| Crystal | System | Functional | Remark | Result |
|---|---|---|---|---|
| Ga on W's site in amorphous Ta40W35Si25 | mean over sites | r2SCAN | not checked against measurements; a learned potential made the glass; only 1 site gave a value; sites were chosen for an easy hop of the host's atom | binding energy with an adjacent tungsten vacancy, positive when binding is favorable 0.18 eV; migration energy for exchange with a neighbouring W vacancy 1.82 eV; vacancy-hop activation energy relative to W self-diffusion (migration barrier difference minus binding energy) -1.13 eV |
| Nb on W's site in amorphous W39Si23N38 | mean over sites | RPBE on r2SCAN geometries | not checked against measurements; a learned potential made the glass; sites were chosen for an easy hop of the host's atom | binding energy with an adjacent tungsten vacancy, positive when binding is favorable -0.13 eV; migration energy for exchange with a neighbouring W vacancy 1.18 eV; vacancy-hop activation energy relative to W self-diffusion (migration barrier difference minus binding energy) 0.00 eV |
| Si on W's site in amorphous W2N | mean over sites | r2SCAN | not checked against measurements; a learned potential made the glass; some hops differ from the host atom's; sites were chosen for an easy hop of the host's atom | binding energy with an adjacent tungsten vacancy, positive when binding is favorable -0.26 eV |
| Sn substituted at the W position in non-crystalline W₃₉Si₂₃N₃₈ | arithmetic mean over sites | RPBE on r2SCAN geometries | not checked against measurements; a learned potential made the glass; only 2 sites gave a value; sites were chosen for an easy hop of the host's atom | binding energy with an adjacent tungsten vacancy, positive when binding is favorable 0.67 eV |
| Be on W's site in amorphous W2N | mean over sites | PBEsol on r2SCAN geometries | not checked against measurements; a learned potential made the glass; only 2 sites gave a value; sites were chosen for an easy hop of the host's atom | binding energy with an adjacent tungsten vacancy, positive when binding is favorable 0.17 eV; vacancy-hop activation energy relative to W self-diffusion (migration barrier difference minus binding energy) -0.84 eV |